Calculations on Tl2MnSnS4 in No. 121 with r2SCAN yield a highest zone-centre vibration of the computed cell of 356.3 cm⁻¹. Calculations on Ag4O3 in No. 141 with WC (remark: doubtful: it includes the strain energy of another functional's geometry) yield an energy of formation of -0.13 eV/atom.